Simulation summary

According to transition-state theory on rev-vdW-DF2//r2SCAN+rVV10, tris(dimethylamino)silane adsorbed on amorphous SiO2 with 4.1 OH per nm² (1.45 nm² cell) (remark: not checked against measurements; one patch of a glass that a learned potential made; the slab has a lower form) has an Arrhenius activation energy for molecular desorption (250 °C) of 1.09 eV, a log10 of the first-order rate constant for molecular desorption in s⁻¹ at 150 °C of 6.8, a log10 of the first-order rate constant for molecular desorption in s⁻¹ at 250 °C of 9.3, a log10 of the first-order rate constant for molecular desorption in s⁻¹ at 350 °C of 11.0 and a log10 of the first-order rate constant for molecular desorption in s⁻¹ at 450 °C of 12.2.

According to transition-state theory on HSE06-D3(BJ)//r2SCAN+rVV10, Mo(CO)6 adsorbed on a full inhibitor layer of butanoic acid (bound by nPrCOOH + NH2* → C4H7O2* + NH3; 4.3 per nm²) on amorphous Si3N4 with 4.3 NH2 and 4.3 NH per 100 Å² of surface (1.16 nm² periodic slab model) (remark: not checked against measurements; one patch of a glass that a learned potential made; the slab has a lower form; with estimated vibrations) has an Arrhenius activation energy for molecular desorption (250 °C) of 0.41 eV, a log10 of the first-order rate constant for molecular desorption in s⁻¹ at 150 °C of 11.5, a log10 of the first-order rate constant for molecular desorption in s⁻¹ at 250 °C of 12.5 and a log10 of the first-order rate constant for molecular desorption in s⁻¹ at 350 °C of 13.1.

At the transition-state theory on optB88-vdW//r2SCAN+rVV10 level, HfCl4 adsorbed on a full inhibitor layer of bis(dimethylamino)dimethylsilane (bound by SiMe2(NMe2)2 → SiC4H12N* + C2H6N*; 1.3 per nm²), less one molecule per cell, on clean (110) surface of tungsten (1.48 nm² periodic slab model) (remark: not checked against measurements; with estimated vibrations) shows an Arrhenius activation energy for molecular desorption (250 °C) of 2.52 eV, a log10 of the first-order rate constant for molecular desorption in s⁻¹ at 150 °C of -11.7, a log10 of the first-order rate constant for molecular desorption in s⁻¹ at 250 °C of -5.9 and a log10 of the first-order rate constant for molecular desorption in s⁻¹ at 350 °C of -2.0.

At the transition-state theory on optB88-vdW//r2SCAN+rVV10 level, MoCl5 adsorbed on a full inhibitor layer of dichlorodimethylsilane (bound by SiMe2Cl2 + H* → SiC2H6Cl* + HCl; 3.6 per nm²), less one molecule per cell, on non-crystalline Al2O3 with 7.2 surface OH groups per square nanometer (1.11 nm² periodic slab model) (remark: not checked against measurements; one patch of a glass that a learned potential made; the slab has a lower form; with estimated vibrations) shows an Arrhenius activation energy for molecular desorption (400 °C) of 0.73 eV, a log10 of the first-order rate constant for molecular desorption in s⁻¹ at 250 °C of 9.5, a log10 of the first-order rate constant for molecular desorption in s⁻¹ at 400 °C of 11.1 and a log10 of the first-order rate constant for molecular desorption in s⁻¹ at 550 °C of 12.1.

According to transition-state theory on ωB97M-V//r2SCAN+rVV10, H2 adsorbed on a full inhibitor layer of butylphosphonic acid (bound by BuPO3H2 + OH* → PC4H10O3* + H2O; 3.4 per nm²) on non-crystalline TiO2 with 4.1 surface OH groups per square nanometer (1.46 nm² periodic slab model) (remark: r2SCAN+rVV10 missed its lab check on layers' densities and losses; one patch of a glass that a learned potential made) has an Arrhenius activation energy for molecular desorption (250 °C) of 0.01 eV, a log10 of the first-order rate constant for molecular desorption in s⁻¹ at 150 °C of 12.0, a log10 of the first-order rate constant for molecular desorption in s⁻¹ at 250 °C of 12.0, a log10 of the first-order rate constant for molecular desorption in s⁻¹ at 350 °C of 12.0 and a log10 of the first-order rate constant for molecular desorption in s⁻¹ at 450 °C of 12.0.

According to transition-state theory on optB88-vdW//r2SCAN+rVV10, TiCl4 adsorbed on a full inhibitor layer of aniline (bound by aniline → C6H6N* + ½ H2; 4.5 per nm²), less one molecule per cell, on clean TiN (100) facet (1.78 nm² periodic slab model) (remark: not checked against measurements; with estimated vibrations) has an Arrhenius activation energy for molecular desorption (250 °C) of 2.53 eV, a log10 of the first-order rate constant for molecular desorption in s⁻¹ at 150 °C of -11.9, a log10 of the first-order rate constant for molecular desorption in s⁻¹ at 250 °C of -6.2 and a log10 of the first-order rate constant for molecular desorption in s⁻¹ at 350 °C of -2.3.

At the transition-state theory on optB88-vdW//r2SCAN+rVV10 level, trimethylindium adsorbed on a full inhibitor layer of aniline (bound by aniline → C6H6N* + ½ H2; 2.6 per nm²), less one molecule per cell, on clean (110) surface of molybdenum (1.54 nm² periodic slab model) (remark: not checked against measurements; with estimated vibrations) shows an Arrhenius activation energy for molecular desorption (250 °C) of 1.97 eV, a log10 of the first-order rate constant for molecular desorption in s⁻¹ at 150 °C of -4.8, a log10 of the first-order rate constant for molecular desorption in s⁻¹ at 250 °C of -0.3 and a log10 of the first-order rate constant for molecular desorption in s⁻¹ at 350 °C of 2.8.

At the transition-state theory on ωB97M-V//r2SCAN+rVV10 level, CF3C2H4SH adsorbed on amorphous HfO2 with 6.7 OH per nm² (1.19 nm² cell) (remark: not checked against measurements; one patch of a glass that a learned potential made) shows an Arrhenius activation energy for molecular desorption (250 °C) of 1.06 eV, a log10 of the first-order rate constant for molecular desorption in s⁻¹ at 150 °C of 6.0, a log10 of the first-order rate constant for molecular desorption in s⁻¹ at 250 °C of 8.4, a log10 of the first-order rate constant for molecular desorption in s⁻¹ at 350 °C of 10.1 and a log10 of the first-order rate constant for molecular desorption in s⁻¹ at 450 °C of 11.2.

At the transition-state theory on r2SCAN+rVV10 level, tetrakis(dimethylamido)hafnium adsorbed on a full inhibitor layer of thiophene (bound by thiophene → C4H4S*; 2.5 per nm²) on clean (0001) surface of ruthenium (1.57 nm² periodic slab model) (remark: not checked against measurements; with estimated vibrations) shows an Arrhenius activation energy for molecular desorption (250 °C) of 1.12 eV, a log10 of the prefactor of molecular desorption in s⁻¹ at 250 °C of 23.6, a log10 of the first-order rate constant for molecular desorption in s⁻¹ at 150 °C of 10.2 and a log10 of the first-order rate constant for molecular desorption in s⁻¹ at 250 °C of 12.8.